Computed values

| compound | system | functional | remark | result |
|---|---|---|---|---|
| (101) surface of α-cristobalite SiO2 with a single-silanol density of 4.9 nm⁻² | surface O atom (bonded to H and Si, and to Al of the adsorbate; 0.1 Å below the adsorbate-free surface's top heavy atom) beside the adsorbed product of the step O-AlMe2* + NH3 → O-AlMe(NH2)* + CH4 (earlier: AlMe3 monomer binds at O-H and loses Me as CH4), coverage 0.61 per nm² | HSE06 ΔSCF on r2SCAN+rVV10 geometries | its lab check passed, but had no case like this; the product may have lower forms | core-level O 1s binding energy (from the vacuum level of the adsorbate-free surface, calibrated to one measured line) 540.09 eV; core-level O 1s binding-energy shift (relative to the substrate's own line) 2.13 eV |
| aminated m-HfO2(001) (3.8 μ-NH2 nm⁻², 3.8 μ-OH nm⁻²) | O atom (in C2H3O2; bonded to C, and to 2 Hf of the surface) of reacted acetic acid (split into C2H3O2 (on Hf) and H (on N)), coverage 0.95 per nm² | r2SCAN ΔSCF on r2SCAN+rVV10 geometries | its lab check passed, but had no case like this; the surface is metastable, as it has a lower form; other products may be lower | core-level O 1s binding energy (from the vacuum level of the adsorbate-free surface, calibrated to one measured line) 536.43 eV; core-level O 1s binding-energy shift (relative to the substrate's own line) 1.72 eV; initial-state part of the O 1s shift (relative to the substrate's own line) 0.86 eV; final-state (screening) part of the O 1s shift (relative to the substrate's own line) 0.86 eV |
| hydroxylated α-Al2O3(0001) surface with 15.3 bridging OH groups per nm² | surface O atom (bonded to Al, and to B of the adsorbate; 0.3 Å above the adsorbate-free surface's top heavy atom) beside the adsorbed product of the step O-H* + BCl3 → O-BCl2* + HCl, coverage 0.73 per nm² | HSE06 ΔSCF on r2SCAN+rVV10 geometries | its lab check passed, but had no case like this; the product may have lower forms | core-level O 1s binding energy (from the vacuum level of the adsorbate-free surface, calibrated to one measured line) 536.09 eV; core-level O 1s binding-energy shift (relative to the substrate's own line) 1.94 eV |
| amorphous InGaZnO4 surface at a coverage of 6.9 OH per nm² | surface O atom (bonded to H and In, and to Al of the adsorbate; 0.2 Å above the adsorbate-free surface's top heavy atom) beside intact adsorbed AlMe2Cl, coverage 0.86 per nm² | HSE06 ΔSCF on r2SCAN+rVV10 geometries | its lab check passed, but had no case like this; one small patch, and a learned potential made the glass; the surface is metastable, as it has a lower form; a bond of the surface opens | core-level O 1s binding energy (from the vacuum level of the adsorbate-free surface, calibrated to one measured line) 537.37 eV; core-level O 1s binding-energy shift (relative to the substrate's own line) 2.84 eV |
| clean (110) surface of IrO2 | surface O atom (bonded to 3 Ir; 1.1 Å below the surface's top heavy atom; one of 12 alike) | r2SCAN ΔSCF on r2SCAN+rVV10 geometries | its lab check passed, but had no case like this; the thin slab distorts | core-level O 1s binding energy (from the Fermi level, calibrated to one measured line) 530.04 eV; core-level O 1s binding-energy shift (relative to the substrate's own line) -0.04 eV; initial-state part of the O 1s shift (relative to the substrate's own line) 0.04 eV; final-state (screening) part of the O 1s shift (relative to the substrate's own line) -0.08 eV |
| Ir(111)-(2×2) with 0.25 ML of O in fcc sites | surface O atom (bonded to 2 Si of the adsorbate; 1.8 Å above the adsorbate-free surface's top heavy atom) beside reacted Si2Cl6 (split into Cl2Si (on Ir and O), Cl3OSi (with O from the slab, on Ir) and Cl (on Ir)), coverage 0.98 per nm² | RPBE ΔSCF on r2SCAN+rVV10 geometries | its lab check passed, but had no case like this; other products may be lower | core-level O 1s binding energy (from the Fermi level, calibrated to one measured line) 531.74 eV |
| 4H-SiC(0001), with one H on each top Si atom | O atom (in H3O4Ru; bonded to H and Ru, and to Si of the surface; O-Ru 2.25 Å, O-surface Si 1.70 Å) of reacted RuO4 (split into ORu (on C and Si) and 3 × OH (with H from the slab, on Si)), coverage 1.02 per nm² | HSE06 ΔSCF on r2SCAN+rVV10 geometries | its lab check passed, but had no case like this; other products may be lower | core-level O 1s binding energy (from the vacuum level of the adsorbate-free surface, calibrated to one measured line) 537.94 eV |